## CuCoHf (No. 63)
DFT (r2SCAN) results
interband ε2 (3 eV): 14
interband ε2 (5 eV): 9.0

## η-Ti3N2
DFT (r2SCAN) results
interband ε2 (0.5 eV): 71
interband ε2 (0.75 eV): 45
interband ε2 (1 eV): 37
interband ε2 (1.25 eV): 34
interband ε2 (1.5 eV): 30
interband ε2 (2 eV): 22

## Ru2YBC (No. 63)
DFT (r2SCAN) results
interband ε2 (0.5 eV): 63
interband ε2 (0.75 eV): 39
interband ε2 (1 eV): 33
interband ε2 (1.25 eV): 27
interband ε2 (1.5 eV): 29
interband ε2 (2 eV): 23

## GaPdMg2 (No. 194)
DFT (r2SCAN) results
interband ε2 (0.5 eV): 30
interband ε2 (0.75 eV): 31
interband ε2 (1 eV): 13
interband ε2 (1.25 eV): 10
interband ε2 (1.5 eV): 13
interband ε2 (2 eV): 19